First-principles data

According to r²SCAN+rVV10, V3WSe8 (Cm, #8) has a mean Bader charge (V) of 1.35 e, a mean Bader charge (W) of 1.21 e and a mean Bader charge (Se) of -0.66 e.